We ran r2SCAN+rVV10 on LiAgBr2 in I-42d and found that its mean electron mass is 0.37 electron masses.
When Co₂Li₃P₃Sr in P4mm, #99 is calculated with r²SCAN, the volume is 15.1 Å³ per atom.